Calculated properties

DFT (LDA) predicts that the (110) surface of WPt2Cu (P4/mmm) (5.9 Å film) (remark: doubtful: it includes the strain energy of another functional's geometry) has a surface formation energy of 2.9 J m⁻².
DFT-PBEsol predicts that the (1 0 0) facet of monoclinic Fe2Pd8Al intermetallic (C2/m) (6.6 Å slab) has a DOS within ~0.2 eV of E_F of 0.733 states/eV per atom, a DOS spin polarization near E_F of -38.49 % and a largest local magnetic moment (spin contribution) of 3.347 μB.
hybrid DFT (HSE06) gives the (1 0 0) facet of tetragonal BaLaFeO4 (barium lanthanum iron oxide) (I4mm) (9.4 Å slab) a largest local magnetic moment (spin contribution) of 4.098 μB.
HISS predicts that the (110) surface of Mg2V2O7 (C2/m) (10.1 Å film) has a calculated lowest direct bandgap of 5.394 eV.
SevenNet-0 (machine-learned potential) predicts that tetragonal TaWN (tantalum tungsten nitride) (P4/nmm) has a B_0 of 305 GPa.
r2SCAN+D4 predicts that bismuth incorporated on the tellurium sublattice in tetragonal AgIn3Sb2Te2 (P-4m2) (Bi doping level: 12.5%) has a calculated ε(lowest unoccupied) − ε(highest occupied) of 0.000 eV.
DFT-PBEsol predicts that triclinic Ni3Fe2Pt intermetallic (P1) has a DOS within ~0.4 eV of E_F of 1.017 states/eV per atom, a DOS spin polarization near E_F of -47.68 % and a largest local magnetic moment (spin contribution) of 2.703 μB.
HSEsol gives a (11-20) thin film of ZrAuGa intermetallic (with a thickness of about 9 Å) a DOS within ~0.2 eV of E_F of 0.535 states/eV per atom.
DFT-PBEsol predicts that orthorhombic RhAg2Au6 intermetallic (Immm) has a DOS within ~0.4 eV of E_F of 0.536 states/eV per atom and a mixing enthalpy with respect to I4/mmm RhAu8 and I4/mmm RhAg8 of -37.70 meV/atom.
PBEsol+DMFT predicts that monoclinic CrGe2LiO6 (C2/c) has a largest lasting magnetic moment of any d shell in the paramagnetic regime of 2.925 μB and a largest instantaneous d-shell magnetic moment of 3.058 μB.
DFT (r2SCAN) predicts that Nb substituting for Bi in SrBi2O6 (P-31m) (16.7% Nb) has a median energy of optical excitations of 7.426 eV.
hybrid DFT (HSE06) gives the (11-20) facet of rhombohedral AuCoO2 (gold cobalt oxide) (R-3m) (10.0 Å slab) an electron affinity of 4.2 eV.
hybrid DFT (HSE06) predicts that sodium incorporated on the hafnium sublattice in tetragonal Hf4ZrN4 (hafnium zirconium nitride) (I4/m) (1 out of 16) (remark: doubtful: it includes the strain energy of another functional's geometry) has a substitution energy E_sub of 2.4 eV.
DFT (r2SCAN) gives the (1 1 0) facet of tetragonal ScZr4Co5 intermetallic (P4/mmm) (8.9 Å slab) a magnetization M of 0.3 μB/atom.
optB86b-vdW gives the (1 1 0) facet of tetragonal Nb3In intermetallic (P4/mmm) (12.0 Å slab) a DOS within ~0.2 eV of E_F of 0.899 states/eV per atom.
PET-OMat-S (machine-learned potential) predicts that the (1 1 0) facet of tetragonal FeCo4 intermetallic (I4/m) (13.2 Å slab) has a surface formation energy of 2.5 J m⁻².
DFT (r2SCAN) predicts that CdHg3STe3 (Amm2) has a volume per atom of 33 Å³ per atom.
SCAN gives bromine incorporated on the oxygen sublattice in zircon-type HfO4Si (1 out of 24) a total spin moment per cell of 1 μB and a largest local magnetic moment (spin contribution) of 0.242 μB.
DFT (r2SCAN) gives trigonal MgS4Se2Zn5 (P3m1) a unit-cell parameter a of 3.895 angstrom and a cell parameter along the c axis of 19.24 angstrom.
hybrid DFT (HSE06) gives the (10-10) surface of Nb2ZnAl3 (P63/mmc) (4.4 Å film) a vacuum work function of 4.4 eV.
DFT (r2SCAN) predicts that the (1 0 0) tetragonal BBaPRu2 surface (I4mm) (8.0 Å slab) has a DOS within ~0.2 eV of E_F of 0.454 states/eV per atom.
DFT (r2SCAN) predicts that tetragonal CoNi2 intermetallic (I41/amd) has a volume per atom of 11 Å³ per atom.
TM gives tetragonal AgAl3 intermetallic (P4/nmm) a DOS within ~0.2 eV of E_F of 0.358 states/eV per atom.
rev-vdW-DF2 gives a freestanding sheet of orthorhombic BrCoFeP (Pmm2) (4 monolayers) (remark: doubtful) a vacuum work function of 3.6 eV.